LiVO3 (lithium metavanadate) (Pnma, #62); DFT (r2SCAN); D_calc: 3.00 g/cm3; E_hull (compound itself excluded from the hull): 56 meV atom⁻¹; atomization energy per atom: 5.43 eV atom⁻¹ [experiment: LiVO3 (monoclinic, C2/c): density = 3.0005 g/cm³]